According to DFT (PBEsol), Pd6MgIn (space group Cmmm) has a near-Fermi-level density of states (DOS, window half-width ≈ 0.4 eV) of 0.759 states/eV per atom, a G_VRH of 49.35 GPa, a VRH Young's modulus of 134.4 GPa, a largest normal-mode wavenumber at the simulation cell's Brillouin-zone center of 265.5 cm⁻¹, a ΔE_mix vs. I4/mmm Pd3In and I4/mmm Pd3Mg of 3.844 meV/atom and a ν_VRH of 0.362.
According to r2SCAN+SOC, K2BaTa3O9 (space group P-3m1) has a near-Fermi-level density of states (DOS, window half-width ≈ 0.4 eV) of 0.147 states/eV per atom.
At the r2SCAN meta-GGA level, Zn2In3 (space group P63/mmc) shows a near-Fermi-level density of states (DOS, window half-width ≈ 0.4 eV) of 0.350 states/eV per atom.
At the HSE06 hybrid DFT level, Ag13In3 (space group Amm2) (remark: doubtful) shows a near-Fermi-level density of states (DOS, window half-width ≈ 0.4 eV) of 0.228 states/eV per atom.
At the r2SCAN meta-GGA level, Nb4WC2N3 (space group P3m1) shows a near-Fermi-level density of states (DOS, window half-width ≈ 0.4 eV) of 0.319 states/eV per atom.
According to DFT (PBEsol), O_i⁰ in ordered Hf2Se0.5S0.5 (space group P-6m2) (24-atom host supercell) has a near-Fermi-level density of states (DOS, window half-width ≈ 0.4 eV) of 0.443 states/eV per atom.
At the HISS level, Mg substituting for In in MnAu5In (space group P4/mmm) (1 in 4) shows a near-Fermi-level density of states (DOS, window half-width ≈ 0.4 eV) of 0.269 states/eV per atom, a degree of spin polarisation around E_F of -4.31 %, a net spin magnetization integrated over the cell of 19.28 μB and a maximum local spin moment of 4.664 μB.
At the HSE06 hybrid DFT level, S_W⁰ (site 2 of 2) in ordered TaWS1.5Se2.5 (space group P3m1) (36-atom host supercell) shows a near-Fermi-level density of states (DOS, window half-width ≈ 0.4 eV) of 0.317 states/eV per atom.